Simulation summary

[rev-vdW-DF2//r2SCAN+rVV10] ZrCl₄ adsorbed at the hydroxylated (111) facet of bixbyite-structured Y₂O₃ bearing 3.1 bridging OH groups per nm², coverage 0.52 per nm², reacted: split into ZrCl3 (on O and Y) and Cl (on Y), 1 Zr-Cl bond opened (remark: not checked against measurements; other products may be lower): energy of reactive adsorption from the gas phase, negative for exothermic adsorption = -4.68 eV
[r2SCAN+rVV10//rev-vdW-DF2] the reaction CH3CCCCH3* → CH3CCCCH2* + H* on Al/Rh-terminated RhAl(110) (remark: not checked against measurements): energy of reaction with all species adsorbed separately = -0.15 eV
[r2SCAN] asymmetric 52.2° grain boundary (5 -11 3)/(-5 -9 7) (Σ31) in bcc Mo: interface excess volume per area = 0.21 angstrom, closest Mo-Mo approach = 2.46 angstrom
[r2SCAN+rVV10] wurtzite GaN alloyed with Mg and Zr at 8.33% and 8.33% of the cation sites, respectively, (0001) film, biaxial strain ε = 0%, one Ga₄₀Mg₄Zr₄N₄₈ quasirandom cell, no domain walls (remark: this method missed its lab check): effective thin-film piezoelectric coefficient d33,f (substrate-clamped, along the surface normal) = 3.89 pm/V
[r2SCAN] InGaZnO₄ quenched into the amorphous state at 270 K ps⁻¹, O atom (bonded to 3 In; 3.19 Å from the defect) at an O vacancy holding one H (charge -1; as H on metal; the missing O was bonded to 2 In and 1 Ga; nearest metals Zn at 1.7 Å, In at 2.0 Å, In at 2.5 Å, Zn at 3.0 Å and Ga at 3.5 Å) (remark: such values missed their lab check; a learned potential made the glass; it may ionize in a larger cell; metals trap two of the electrons, and in HSE06 such forms are almost never as stable as charge +1): ¹⁷O C_Q = 3.74 MHz, electric field gradient asymmetry parameter = 0.17
[a collision-limit estimate on ωB97M-V//PBE0-D3(BJ)] gas-phase reaction Rh(MeCp)(chd) → Rh(MeCp) + chd, chd: 1,3-cyclohexadiene (remark: not checked against measurements; unsure, as CCSD(T) disagrees): log10 k∞ (s⁻¹), upper bound, 200 °C = -13.5, log10 k∞ (s⁻¹), upper bound, 300 °C = -7.5, log10 k∞ (s⁻¹), upper bound, 400 °C = -3.3
[r2SCAN with spin–orbit coupling + Boltzmann transport with a constant mean free path] Ba5Al5Sn (space group P-6m2), r2SCAN structure (remark: the same calculation in r2SCAN missed its lab check): ordinary low-field Hall coefficient RH for B ∥ a at 295 K (negative for electrons) = 11.4 ×10⁻¹⁰ m³/C, low-field ordinary Hall coeff. (295 K, B ∥ c, n-type negative) = -5.11 ×10⁻¹⁰ m³/C, ordinary RH at 295 K (low-field limit, directional average, negative if electron-like) = 5.89 ×10⁻¹⁰ m³/C
[r2SCAN-D4//PBE0-D3(BJ)] gas-phase reaction SnMe2(NMe2)2 → SnMe(NMe2)2 + Me: BDE at 298 K = 229.0 kJ/mol
[ωB97M-V//ωB97X-D3(BJ)] gas-phase elimination of an atomic hydrogen anion from SbHBr₂⁻ to leave SbBr₂ (remark: not checked against measurements): reaction energy for dissociation at 0 K = 3.77 eV
[r2SCAN] hexagonal La₂O₃ (space group P3̄m1, No. 164), vacancy–N complex (v_O–N_O), net charge +1, two O sites with O–La bond lengths of 2.37–2.45 Å (×4) and 2.73 Å (×6) respectively: q_Bader(La) averaged over 2 atoms 2.1 Å from the defect center = 2.01 e, QTAIM charge of a single La atom 2.9 Å away from the defect centre = 2.06 e, q_Bader(O) averaged over 2 atoms 3.0 Å from the defect center = -1.44 e, q_Bader(O) averaged over 2 atoms 3.2 Å from the defect center = -1.38 e, q_Bader(O) averaged over 2 atoms 3.3 Å from the defect center = -1.35 e, q_Bader(La) averaged over 2 atoms 3.4 Å from the defect center = 2.06 e
[HSE06] wurtzite GaN (space group P63mc), Al on Ga's site next to interstitial N, charge 0, spin 1/2, about C1 symmetry, nucleus: Ga with 4 N at 1.91 to 1.95 Å, 2.49 Å from the atom with the most spin (remark: the isotropic part lacks core polarization): Fermi contact term for ⁶⁹Ga = 170 MHz, axial hyperfine coupling constant b of ⁶⁹Ga (with A∥ = a + 2b) = 19.7 MHz
[PBE0-D3(BJ)] gaseous SnMe3Cl: electric dipole moment = 3.38 D, highest occupied molecular orbital (HOMO) energy = -7.90 eV, calculated HOMO-LUMO energy gap = 7.35 eV, ZPVE = 286.6 kJ/mol, S° at T = 298 K = 405 J/(mol K), wavenumber of the strongest IR-active mode in the harmonic approximation = 792 cm^-1
[ωB97M-V/SMD//B3LYP-D4] cleavage of the Ge-H bond in GeH(GeH₃)₂-H (Ge cluster model) by aqueous H₂F₃⁻, extra explicit H2O: 3, etchant: 1 mol/L, pathway: direct, no adduct (remark: this method missed its lab check; ωB97M-V's barriers for Ge and SiGe are far above those from measured etch rates): gas-phase electronic component of the free-energy barrier at 25 °C = 53.6 kJ/mol, solvation contribution to the Gibbs free energy of activation (implicit solvent, 25 °C) = 25.5 kJ/mol, zero-point vibrational energy (ZPVE) contribution to the Gibbs energy of activation at 25 °C = 1.0 kJ/mol, thermal enthalpy contribution to ΔG‡ at 25 °C = 2.2 kJ/mol, entropic contribution (−TΔS‡) to the Gibbs free energy of activation at 25 °C = 52.3 kJ/mol
[B2GP-PLYP-D3(BJ)//ωB97X-D3(BJ)] the gas-phase dissociative electron attachment e⁻ + MoCl3(NMe2) → MoCl2(NMe2) + Cl⁻ (remark: not checked against measurements): Eth (thermochemical, 0 K) = 0.01 eV
[r2SCAN+rVV10] polar Pca2₁ phase of ZrO₂ with 6.25 cat.% Gd and compensating vacancies on 1.56% of O sites, Zr₃₀Gd₂O₆₃ SQS (one configuration), (001) film strained biaxially by -3%, collective polarization reversal with role reversal of polar and spacer layers (remark: not checked against measurements): barrier height for polarization switching = 28.4 meV per formula unit, energy difference between the reversed and initial states at fixed dopant positions = 16.9 meV per formula unit, spontaneous polarization Ps (half the switched charge along c) = 54.5 μC/cm²
[CCSD(T)//ωB97X-D3(BJ)] gas-phase ion-pair formation e⁻ + HfCpBr → HfBr⁺ + Cp⁻ + e⁻ (remark: not checked against measurements; a ground state's spin is unsure): Eth (thermochemical, 0 K) = 9.84 eV
[r2SCAN] Al substituting for Si at the coincidence interface of C54 TiSi2(001) with Si-terminated 3C-SiC(111), substituting for Si 3.3 Å from the interface plane, one solute atom per 0.59 nm², matched at 3:7 surface cells, rotated by 10.7°, SiC strained by 1.6% and 1%, with a the shortest axis and c the longest (remark: not checked against measurements; an idealized interface, with no sites tried inside the SiC): impurity segregation energy with respect to a substitutional lattice site in bulk TiSi₂ (negative if bound) = -0.48 eV
[r2SCAN on HSE06 geometries] Si, Fe–Ga complex (Feᵢ–Ga_Si), charge state 0, total spin 3/2, approximate point group C3v: total spin population on the Fe atoms = 2.63 electrons, total spin population on the Ga atoms = 0.04 electrons, total spin population on the Si atoms = 0.33 electrons
[rev-vdW-DF2] dissociation step *Co(CH₂CHCH₂)(CO) → *Co(CO) + *CH₂CHCH₂ on the (100) facet of CoSi terminated by both Co and Si (remark: the saddle has no imaginary mode on a rigid slab): breaking Co-C bond distance at the TS = 3.09 angstrom, Bader charge on the adsorbate in the transition state (net) = -0.77 e, ZPE difference between transition state and initial state = 0.01 eV
[LAK on r2SCAN geometries] amorphous mixed oxide of indium, gallium and zinc in the atomic proportions 2:1:2, metal atom (of those within 4 Å) whose 1s level changes most at an O vacancy (charge +2) (remark: such values missed their lab check; a learned potential made the glass; some sites include a lasting rearrangement of the glass): absolute ⁶⁷Zn C_Q (mean of 5 sites where that metal is Zn) = 20.9 MHz, min abs(C_Q) of ⁶⁷Zn over 5 sites where the atom is Zn = 17.9 MHz, ⁶⁷Zn C_Q magnitude (max of 5 Zn sites) = 26.6 MHz, standard deviation (1σ) of the magnitude of the ⁶⁷Zn quadrupolar coupling constant C_Q over 5 Zn sites = 3.4 MHz
[rev-vdW-DF2//r2SCAN+rVV10] bare Pt(111), reaction Hf(NMe2)4 → C8H23HfN4* + H* (by C-H scission; Hf(NMe2)4 = tetrakis(dimethylamido)hafnium) at a full inhibitor layer of aniline (bound by aniline → aniline*; 1.8 per nm²), less one molecule per cell,, 1.67 nm² cell (remark: not checked against measurements): TS energy relative to separated reactants = -1.01 eV, activation barrier from the adsorbed state = 0.94 eV, ΔETS, inhibited minus uninhibited surface, each at its best site = 1.76 eV, final-state energy with products adsorbed, relative to reactants at infinite separation = -1.54 eV
[harmonic transition-state theory on r2SCAN+rVV10//rev-vdW-DF2] the reaction SiH2I2* → SiHI2* + H* on Si-terminated TiSi(210) (axes b < c < a) (remark: the same calculation in rev-vdW-DF2 missed its lab check on barriers; it probably has a faster way to split): log10(k1/s⁻¹), forward step, T = 200 °C = 11.0, log10(k1/s⁻¹), forward step, T = 300 °C = 11.3, log10(k1/s⁻¹), forward step, T = 400 °C = 11.6, reactive sticking coefficient at 300 °C (log10) = 0.0
[B2GP-PLYP-D3(BJ)//ωB97X-D3(BJ)] fragmentation of an isolated Mn(OAc)₂ molecule into Mn(OAc)⁻ and OAc upon electron attachment (remark: not checked against measurements): Eth (thermochemical, 0 K) = 4.04 eV
[HSE06 on r2SCAN geometries] amorphous In-Ga-Zn oxide (In:Ga:Zn = 5:1:6), Zn atom (bonded to 3 O; 2.61 Å from the defect) at interstitial H (charge -1; as a hydroxyl; nearest metals In at 2.6 Å, Zn at 2.6 Å, In at 2.7 Å, Zn at 2.7 Å and In at 2.8 Å) (remark: such values missed their lab check; a learned potential made the glass; the structure isn't a minimum in HSE06; it may ionize in a larger cell; metals trap two of the electrons, and in HSE06 such forms are almost never as stable as charge +1): electric quadrupole interaction constant C_Q(⁶⁷Zn) = 53.3 MHz